First-principles data

A sheet of 2H-tantalum disulphide [P6$_3$/mmc] (3 layers thick) was studied in PBE+D3(BJ), where its average nearest-neighbor distance ⟨d$_{NN}$⟩ equals 2.468 angstrom, its thickness d from the bottommost to the topmost atom equals 15.18 angstrom and its mean interlayer d-spacing equals 6.022 angstrom. Within r²SCAN, the (010) surface of TiCoNi2Al2 [Amm2] (4.0 Å film) is found to have an average nearest-neighbor distance ⟨d$_{NN}$⟩ of 2.275 angstrom, a height difference between the highest and lowest nuclei in the film of 2.774 angstrom and a shortest interatomic distance of 2.157 angstrom. A sheet of In3Te4 [R-3m] (1 layer) was studied in PBE+D3(BJ), where its average nearest-neighbor distance ⟨d$_{NN}$⟩ equals 2.937 angstrom, its thickness d from the bottommost to the topmost atom equals 10.62 angstrom and its unit-cell edge length a equals 4.259 angstrom. Within PBEsol, the (100) surface of ordered VSe$_{0.5}$S$_{0.5}$ [Pmmn] (6.4 Å slab) is found to have an average nearest-neighbor distance ⟨d$_{NN}$⟩ of 2.288 angstrom, a height difference between the highest and lowest nuclei in the film of 5.455 angstrom and a shortest interatomic distance of 2.193 angstrom. Within r²SCAN+D3(BJ), a sheet of ordered MoS$_{1.5}$Se$_{0.5}$ [Pm] (1L nanosheet) is found to have an average nearest-neighbor distance ⟨d$_{NN}$⟩ of 2.420 angstrom, a thickness d from the bottommost to the topmost atom of 3.264 angstrom, a unit-cell edge length a of 3.204 angstrom and a unit-cell edge length b of 5.544 angstrom. Within PBE, a (0001) film of Re$_3$Ni (thickness ~9 Å, Co replacing the outermost Ni atoms) is found to have an average nearest-neighbor distance ⟨d$_{NN}$⟩ of 2.589 angstrom, a thickness d from the bottommost to the topmost atom of 6.423 angstrom and a d$_{NN}$ between a substituted site and the rest of the film of 2.576 angstrom. Within PBE, the (010) surface of KCO2 [Pbam] (5.5 Å film) is found to have an average nearest-neighbor distance ⟨d$_{NN}$⟩ of 1.611 angstrom, a height difference between the highest and lowest nuclei in the film of 3.970 angstrom and a shortest interatomic distance of 1.232 angstrom. The (10-11) surface of BaGe3 [P63/mmc] (11.5 Å film) was studied in PBEsol, where its average nearest-neighbor distance ⟨d$_{NN}$⟩ equals 2.801 angstrom, its height difference between the highest and lowest nuclei in the film equals 10.35 angstrom and its shortest interatomic distance equals 2.559 angstrom.